Simulation summary

- CsHF in C2/m, +1.5% uniaxial strain along [100]: PBEsol (remark: doubtful) c lattice constant 8.529 angstrom, average lateral strain -0.274 %
- CuSr$_2$Zn in R3m, No. 160, +1.2% [11-20] uniaxial strain: r²SCAN c lattice constant 23.92 angstrom, D$_{calc}$ 3.838 g cm⁻³, mean NN distance 2.869 angstrom, distance from zinc to the closest atom in its first coordination shell 2.506 angstrom, longest Zn–X distance (X = first-shell neighbor) 2.528 angstrom, average lateral strain -0.453 %